| crystal | space group | system | method | remark | result |
|---|---|---|---|---|---|
| Zr2IrCo | No. 123 | - | PBEsol+SOC | - | near-Fermi-level density of states (DOS, window half-width ≈ 0.2 eV) 0.900 states/eV per atom; largest atomic spin magnetic moment 1.106 Bohr magnetons; maximum absolute site-resolved orbital moment m_orb 0.065 Bohr magnetons |
| ordered PbS0.5Se0.5 | No. 156 | - | PET-MAD-S 1.6 (machine-learned potential) | - | elastic stiffness c11 45.55 GPa; elastic stiffness c12 53.81 GPa; elastic stiffness c13 9.16 GPa; elastic stiffness c33 73.85 GPa; elastic stiffness c44 10.37 GPa |
| PdS2Br6 | No. 2 | - | HSE06+D3 | doubtful: it relaxed to a cell whose proportions differ from the given one's by over 8% | theoretical VBM–CBM gap 2.53 eV |
| MgCoNi3O8 | No. 166 | -3% biaxial strain in the (11-20) plane | DFT (LDA) | - | theoretical VBM–CBM gap 0.00 eV |
| Ti3CoPd2Ge3 | No. 38 | +1% biaxial strain in the (001) plane, other dimensions held | r2SCAN+rVV10 | - | near-Fermi-level density of states (DOS, window half-width ≈ 0.2 eV) 0.763 states/eV per atom |
| Y5Zn3 | No. 193 | - | OFR2 | - | near-Fermi-level density of states (DOS, window half-width ≈ 0.4 eV) 1.387 states/eV per atom |
| C8H10BrNO | No. 2 | - | DD-r2SCANH | - | theoretical VBM–CBM gap 5.38 eV |
| MnFePtNi | Pmmm | -0.75% biaxial strain in the (001) plane | DFT-PBEsol | - | near-Fermi-level density of states (DOS, window half-width ≈ 0.4 eV) 0.914 states/eV per atom; largest atomic spin magnetic moment 3.066 Bohr magnetons; strain energy per atom 1.166 meV per atom; average in-plane stress (tensile positive) -2.082 GPa |
| Mo3ReS6Te2 | No. 8 | at 2 GPa | rev-vdW-DF2 | - | theoretical VBM–CBM gap 0.00 eV |
| Ir2Al3 | No. 194 | at 6 GPa | DFT-PBEsol | - | cell volume per atom 15.8 Å^3/atom |
| monoclinic AlNbO4 | - | -0.8% uniaxial strain along [010] | PBE0@PBE | - | theoretical VBM–CBM gap 6.30 eV |
| Ge2H6O2S | Cmcm | -2.25% uniaxial strain along [010], other dimensions held | rVV10 | - | strain energy per atom 0.558 meV per atom; σ (uniaxial, tension positive) -0.614 GPa |